Computed values

bare Cu(100) surface, surface Cu atom (bonded to 8 Cu, and to Si of the adsorbate; level with the adsorbate-free surface's top heavy atom; one of 2 alike) beside reacted Si2Cl6 (split into Cl5Si2 (on Cu) and Cl (on Cu)), surface coverage 0.99 nm⁻² by r²SCAN ΔSCF on r²SCAN+rVV10 geometries (remark: its lab check passed, but had no case like this; other products may be lower) => binding energy of the Cu 2p3/2 photoemission line (zero at the Fermi level, calibrated using one measured line) 932.88 eV, ΔBE(Cu 2p3/2) vs. the substrate peak 0.07 eV, Cu 2p3/2 XPS shift due to initial-state effects, measured from the substrate's own peak -0.03 eV, Cu 2p3/2 XPS shift due to final-state effects, measured from the substrate's own peak 0.10 eV